Simulation summary

Task: estimate the r²SCAN result for Zn4As5P3 (space group P1).
Answer: density ρ 4.593 g/cm³, average distance from each atom to its closest neighbor 2.334 Å, unit-cell edge length a 5.225 Å, cell length b 5.274 Å, lattice parameter c 9.564 Å and avg. distance from P to its 4 NNs 2.348 Å

Task: estimate the SevenNet-0 (machine-learned potential) result for SnY4La4Ge3O2 (space group Amm2).
Answer: atomic volume 25.4 A^3/atom

Q: What does PBEsol give for indium at the scandium position in ScTe (space group P6_3/mmc) (1 in 16)?
A: The substitution energy E_sub is 2.31 eV.

Task: estimate the LDA result for a (110) slab of Al4GaN5 (space group I4/m) (9.1 Å film).
Answer: calculated band gap 2.20 eV

Q: What does PBEsol give for RbKMgSnTe4 (space group I222) (remark: doubtful)?
A: The static dielectric constant ε_0 is 10.9.

Q: What does r2SCAN+rVV10 give for molybdenum at the iron position in L12 Pd3Fe (1 in 8)?
A: The substitution energy E_sub is 0.42 eV.

Q: What does HSE06 give for AlNiYb (space group P-62m)?
A: The N(E) within ~0.2 eV of E_F is 0.470 states/eV per atom.

Task: estimate the HSE06 result for a (100) slab of MnPdLaGe2 (space group I-4m2) (4.2 Å film) (remark: doubtful).
Answer: workfunction 3.68 eV